Computed values

1. substrate-free ultrathin film of anatase-type TiO2 (parent space group I41/amd, (100) orientation, 8 cation layers), (2×1) cell, NH-for-O substitution at a coverage of 4 per 72 Å² on each side: r2SCAN on r2SCAN+rVV10 geometries (remark: not checked against measurements; these methods wrongly put other TiO2 phases below rutile) energy relative to the bulk rutile (P42/mnm) phase and free NH3 and H2O at 0 K 417.6 meV per cation, bulk energy of the corresponding polymorph with respect to rutile (P42/mnm) -42.5 meV per cation